compound & space group & case & method & result \\
\hline
NbSiSb (100) surface & P4/nmm & slab thickness = 7.3 Å & r2SCAN & density of states within about 0.2 eV of the Fermi energy 0.580 states/eV per atom \\
intermetallic TiIrCoAl & F-43m & substitutional Fe impurity at the Ir site, 1 out of 8 & r2SCAN & substitutional energy 1.86 eV \\